Calculations on CsYbI3 (Pnma) with GGA-PBEsol yield a ΔH_f of -1.7 eV/atom.
Calculations on LuNiIn2 (Cmcm) with HSE yield a ΔH_f of -0.5 eV/atom.
Calculations on monoclinic AuSbTe (C2/c) with GGA-PBEsol (remark: doubtful: it relaxed to a cell whose proportions differ from the given one's by over 8%) yield a ΔH_f of -0.1 eV/atom.
Calculations on rhombohedral PbSnTe2 (R-3m) with DFT-LDA (remark: doubtful: it includes the strain energy of another functional's geometry) yield a ΔH_f of -0.3 eV/atom.
With MACE-MPA-0 (machine-learned potential), we obtain for tetragonal Co3Pt4Ni (I4/mmm) a ΔH_f of -0.1 eV/atom.
Calculations on Ba3In2Ge4 (C2/m) with PBEsol+D3 (remark: doubtful: it includes the strain energy of another functional's geometry) yield a ΔH_f of -0.6 eV/atom.
Calculations on tetragonal Sr8Pd5Au (I-4) with HSE yield a ΔH_f of -0.6 eV/atom.
With GGA-PBEsol, we obtain for tetragonal Ba2Ca2Ag4TeS3F4 (I4mm) a ΔH_f of -2.0 eV/atom.
With DFT-LDA, we obtain for Ni2AsPO8 (Imm2) (remark: doubtful: it includes the strain energy of another functional's geometry) a ΔH_f of -1.5 eV/atom.
Calculations on orthorhombic Rb2GeClBr3 (Immm) with optB88-vdW yield a ΔH_f of -1.8 eV/atom.
Calculations on tetragonal Pt4Cu5 (I4/mmm) with r²SCAN+SOC (remark: doubtful: it includes the strain energy of another functional's geometry) yield a ΔH_f of -0.1 eV/atom.
With SevenNet-l3i5 (machine-learned potential), we obtain for tetragonal MnFeNi6 (P4/mmm) a ΔH_f of -0.1 eV/atom.
Calculations on orthorhombic Ca4AgCuN2 (Amm2) with r²SCAN+D3(BJ) yield a ΔH_f of -0.7 eV/atom.
Calculations on Zr4N4AtI3 (Fmm2) with r²SCAN+rVV10 (remark: doubtful: it includes the strain energy of another functional's geometry) yield a ΔH_f of -1.8 eV/atom.
With GGA-PBEsol, we obtain for trigonal Ni6AuAg3In2 (P3m1) a ΔH_f of 0.1 eV/atom.
With MACE-MPA-0 (machine-learned potential), we obtain for rhombohedral Sc4Tl3InSe8 (R-3m) a ΔH_f of -1.2 eV/atom.